Computed values

Q: What does GGA-PBEsol give for Tl2InGaSe4 [I-42m] (remark: without LO-TO splitting)?
A: The highest optical phonon frequency at Γ is 253 1/cm.

Q: What does LDA give for aluminium antimonide (+1.5% equibiaxial strain in (001))?
A: The ε(0) is 13.4.
When unstrained AlSb (zincblende, F-43m) is measured, the static permittivity is 11.

Q: What does HSE06 give for Pb3ZrTi2O9 [Pm] (uniaxially strained by -1% along [010])?
A: The calculated E_gap is 3.32 eV.

Q: What does PBE+D3(BJ) give for AlB3N4 [Imm2] (under 0.5 GPa)?
A: The calculated smallest direct gap is 2.669 eV.